Computed values

Ba3 O9 Sn1 Zr2 [P-3m1, no. 164] by BLYP -> hole effective mass (harmonic mean over directions) 1.214 m0
Be2 P4 Pb1 Sn1 [I-4, no. 82] by r2SCAN meta-GGA -> hole effective mass (harmonic mean over directions) 0.205 m0
Ga1 O4 Ta1 [F-43m, no. 216] by TM (remark: doubtful) -> hole effective mass (harmonic mean over directions) 3.447 m0
Cd2 O4 Ti1 [C2/m, no. 12] by MVS (remark: doubtful) -> hole effective mass (harmonic mean over directions) 2.302 m0